When the initial uptake of HfI4 after the inhibitor (dimethylamino)trimethylsilane (100 Pa; a full layer wherever it stays) on Cu(111) (clean) vs. a-HfO2 (6.7 OH nm⁻²) (precursor at 10 Pa) is calculated with transition-state theory on rev-vdW-DF2//r²SCAN+rVV10 (no better than guessing on published processes) (remark: this method missed its lab check on sticking probabilities; first steps on ideal surfaces, not a film's selectivity; one patch of a glass that a learned potential made; this approach missed its lab check on selectivity; uptake on Cu(111) may be too high; uptake on HfO2 is rough), the log10 of the uptake selectivity for Cu(111) over HfO2 (ratio of rates) at 150 °C is 9.4 and the log10 of the uptake selectivity for Cu(111) over HfO2 (ratio of rates) at 250 °C is 8.8.